First-principles data

At the PBE level, a 2D slab of BiSbTe<sub>3</sub> shows an ionization energy of 5.21 eV.
At the PBEsol level, the (0001) surface of hcp lutecium (10.7-Å-thick slab) shows a mean distance to the nearest neighbour of 3.302 Å, a distance between the film's outermost nuclei of 7.958 Å and a shortest distance between two atoms of 3.302 Å.
At the PBEsol level, Eu<sub>La</sub> in lanthanum oxyselenide [P-3m1, No. 164] (1 of 12 replaced) shows a substitution energy of 1.45 eV.
At the rVV10 level, a 2D slab of Sc<sub>2</sub>Se<sub>2</sub>Te [R-3m, No. 166] (layer count 3) shows a calculated band gap of 1.01 eV.
At the r²SCAN level, Ag2InGaTe4 [I-4] shows a shear modulus (Hill average) of 15.63 GPa, a Young's modulus (Hill average) of 41.87 GPa, a Poisson's ratio (Hill average) of 0.340, a longitudinal speed of sound in a polycrystal of 3.319 km/s, a transverse speed of sound in a polycrystal of 1.635 km/s and an elastic Debye temperature of 171.6 K.
At the PBEsol level, In substituting for Si in SiGe3O8 [C2] (1 in 4) shows a lattice constant a of 7.116 Å, a lattice constant b of 7.083 Å, a lattice constant c of 7.146 Å, a mean distance from the doped site to its 4 nearest neighbours of 2.021 Å and a change in volume per atom of 1.838 %.
At the PBEsol level, Ga<sub>2</sub>PAs [P3m1, No. 156] shows a lattice constant a of 3.909 Å and a lattice constant c of 6.446 Å.
According to r²SCAN, neutral V<sub>Se</sub> in a sheet of Ge<sub>2</sub>SSe (relative to the pure elements, supercell of 32 atoms) (remark: doubtful: it includes the strain energy of another functional's geometry) has a formation energy of 1.93 eV.